Rb₄Cl₃F in Pm-3m was studied in PET-OMAD-S (machine-learned potential) (remark: doubtful: the cell and its end members may not have kept one structure), where its ΔE_mix vs. Fm-3m RbCl and Fm-3m RbF equals 58.72 meV atom⁻¹. Rb₂ClF in P4/mmm was studied in DFT (PBEsol) (remark: doubtful: the cell and its end members may not have kept one structure), where its ΔE_mix vs. Fm-3m RbCl and Fm-3m RbF equals 95.81 meV atom⁻¹.